Q: What does ωB97X-D3(BJ) give for the transition state of the gas-phase protolysis Hf(N(CH3)2)4 + (CH3)2NNH2 → Hf(CH3N(CH3)NH)(N(CH3)2)3 + HN(CH3)2 (on the singlet surface)?
A: The Hf-N distance (breaking bond) is 2.28 Å, the Hf-N Mayer bond order (breaking bond) is 0.55, the H-N distance (breaking bond) is 1.24 Å, the H-N Mayer bond order (breaking bond) is 0.52, the Hf-N distance (forming bond) is 2.34 Å and the Hf-N Mayer bond order (forming bond) is 0.66.

Task: estimate the ωB97X-D3(BJ) result for the product complex of the gas-phase reaction Hf(N(CH3)2)3Cp + HOSiH2OSiH2OH → Hf(OSiH2OSiH2OH)(N(CH3)2)2Cp + HN(CH3)2 (singlet; path: direct proton transfer from the second OH; second reactant: a molecular model of a pair of neighbouring silanols; surface modeled: silica).
Answer: Hf-N distance (bond that the reaction breaks) 2.48 Å, Hf-N Mayer bond order (bond that the reaction breaks) 0.31, H-O distance (shorter bond that the reaction breaks) 2.97 Å, H-O Mayer bond order (shorter bond that the reaction breaks) 0.00, H-O distance (longer bond that the reaction breaks) 5.24 Å and H-O Mayer bond order (longer bond that the reaction breaks) 0.00

Q: What does ωB97X-D3(BJ) give for the product complex of the gas-phase ligand exchange Hf(N(CH3)2)3Cp + AlCl3 → Hf(N(CH3)2)2CpCl + Al(N(CH3)2)Cl2 (S = 0)?
A: The Hf-N distance (bond that the reaction breaks) is 2.39 Å, the Hf-N Mayer bond order (bond that the reaction breaks) is 0.45, the Al-Cl distance (bond that the reaction breaks) is 4.81 Å, the Al-Cl Mayer bond order (bond that the reaction breaks) is 0.00, the Hf-Cl distance (bond that the reaction forms) is 2.45 Å and the Hf-Cl Mayer bond order (bond that the reaction forms) is 1.01.